Calculated properties

- TaWS<sub>2</sub>Se<sub>2</sub> (space group No. 156), -1.5% biaxial strain in the (0001) plane: vdW-DF-C09 (remark: doubtful: the average over energy may be far from the value at the Fermi level itself, and can even change the other way) average DOS within approximately ±0.2 eV of the Fermi level 0.437 states/eV per atom